First-principles data

DFT-HSE06 run on tetragonal BiNiSbO6 [P4_2nm, #102] finished: largest sphere-integrated Ni moment magnitude = 1.72 Bohr magnetons
DFT-r2SCAN run on ScMnC2 [P63/mmc] finished: elastic modulus c11 = 324 GPa, elastic modulus c12 = 113 GPa, elastic modulus c13 = 78.2 GPa, elastic modulus c33 = 386 GPa, elastic modulus c44 = 144 GPa
DFT-r2SCAN run on triclinic SrIrF6 [P-1, #2] finished: average Sr Bader charge = 1.78 e, average Ir Bader charge = 2.16 e, average F Bader charge = -0.66 e
r2SCAN+rVV10 run on orthorhombic Ca3Pd4Bi8 [Pbam, #55] finished: density of states at the Fermi energy = 0.37 per eV per atom